Crystal  Space group  System  Theory  Remark  Harmonic mean of the directional hole effective masses [mₑ]
pyrargyrite Ag3SbS3  R3c  -0.8% biaxial strain in the (0001) plane  PW91  -  0.441
S1 Se3 Te1 Zn5  Imm2  -  r2SCAN+rVV10  doubtful  0.313
Mg1 O4 Sn1 Zn2  C2/m  -  r2SCAN  doubtful  1.042
Zn2SnGeO6  R3  +0.8% biaxial strain in the (0001) plane  vdW-DF-cx  doubtful  2.807